DFT results

compound & space group & method & remark & result \\
\hline
TaNbP2 & P-6m2, No. 187 & DFT-PBEsol & - & formation enthalpy -1.05 eV/atom \\
Ga2PAs & Pmm2 & r2SCAN+D3(BJ) & doubtful: it includes the strain energy of another functional's geometry & ΔE relative to the Pm ordered structure (56% unlike pairs) 2.297 meV/atom \\